Formula & Functional & Closest C(ads)–Ni(surf) contact [Å] & Closest O(ads)–Ni(surf) contact [Å] & Largest C-N bond length inside the adsorbate [Å] & max. C-C bond length (adsorbate) [Å] & C-O bond length of the adsorbed species [Å] \\
\hline
CH$_3$N(C)CH$_2$C(CH$_3$)O adsorbed on the Ni (111) facet & rev-vdW-DF2 & 1.82 & 1.94 & 1.47 & 1.56 & 1.37 \\